{"compound": "Sb2SeTe2", "system": "sheet, +1.5% biaxial strain in its plane", "method": "HSE06@PBE", "remark": "doubtful", "ionization potential [eV]": 5.73}
{"compound": "NiO8Cl2", "system": "2D sheet", "method": "RPBE+U", "ionization potential [eV]": 8.77}